Calculated properties

formula	symmetry	case	theory	result
PdCu₂O₄	C2/c	neutral oxygen monovacancy, 28-atom cell	HSE03	calculated largest energy gap near the Fermi level 0.214 eV; calculated HOMO-LUMO energy gap ΔEHL 0.214 eV
anti-CdI2-type Ta₂C	-	(10-10) surface, 5.4 Å film	PBEsol	mean NN distance 2.112 Å; slab thickness d between the centres of the outermost atoms 3.960 Å; shortest interatomic distance d_min 2.083 Å